Computed values

Formula & System & Method & Remark & Shortest bond length Ir-Ir [Å] & Longest bond length Ir-Ir [Å] & Bond length Ir-Mo (to the adsorbate) [Å] \\
\hline
bare Ir(111) & surface Ir atom (bonded to 9 Ir, and to Mo of the adsorbate; 0.1 Å above the adsorbate-free surface's top heavy atom) beside the adsorbed product of the step MoO2Cl2 → MoO2Cl* + Cl*, coverage 0.98 per nm² & r²SCAN+rVV10 & the product may have lower forms & 2.65 & 2.84 & 2.46 \\